First-principles data

Calculations on H migration by the interstitial mechanism in HfZrO4 (Pc) (an ordered alloy, path: the lowest for long-range travel along one line, charge -1) with HSE (remark: a rival form or path lies close; not checked against measurements) yield a lowest principal value of the elastic dipole difference, saddle point minus orientation-averaged ground state (positive = expansive) of -13.7 eV, an intermediate principal value of the saddle-point elastic dipole tensor relative to the orientation-averaged ground state (positive = expansive) of -2.0 eV and a ΔP_max, largest principal elastic dipole of the transition state after subtracting the orientation-averaged ground-state dipole (positive for dilatation of the crystal) of 7.8 eV.
With transition-state theory on ωB97M(2)//PBE0-D3(BJ), we obtain for the gas-phase reaction InH2(OMe) → InH + MeOH (remark: not checked against measurements) a log10 of the high-pressure-limit unimolecular rate constant k∞ in s⁻¹ at 200 °C of -7.0, a log10 of the high-pressure-limit unimolecular rate constant k∞ in s⁻¹ at 300 °C of -3.4 and a log10 of the high-pressure-limit unimolecular rate constant k∞ in s⁻¹ at 400 °C of -0.9.
Calculations on polar orthorhombic HfO2 (space group Pca2_1) with 3.12% of the cations replaced by Sc and 3.12% by Nb (stress-free, Hf30ScNbO64 SQS supercell, one configuration) with r²SCAN+rVV10 yield a direction-averaged clamped-strain static permittivity of 21.5, an εa at fixed strain (static, long axis) of 19.2, an ε22^S (static) of 23.4 and a low-frequency dielectric constant along [001], the polar axis, at constant strain of 21.9.
With transition-state theory on HSE06-D3(BJ)//r²SCAN+rVV10, we obtain for the reaction O-H* + HfCp2Me2 → O-Hf(C5H5)2Me* + CH4 (HfCp2Me2 = bis(cyclopentadienyl)dimethylhafnium) at a full inhibitor layer of (dimethylamino)trimethylsilane (bound by SiMe3(NMe2) + H* → SiC3H9* + C2H7N; 2.8 per nm²), less one molecule per cell, on amorphous SiO2 film surface with an areal OH density of 4.1/nm² (lateral cell area 1.45 nm², under 10 Pa of gas) (remark: not checked against measurements; one patch of a glass that a learned potential made; the slab has a lower form; with estimated vibrations) an Arrhenius activation energy referenced to the adsorbed state at 250 °C of 1.07 eV, a log10 of the forward rate constant from the adsorbed state (s⁻¹) at 250 °C of 1.2, a lg(k_rev/s⁻¹), T = 250 °C of -8.5 and a decadic logarithm of the reaction probability per incident molecule at 250 °C of -9.4.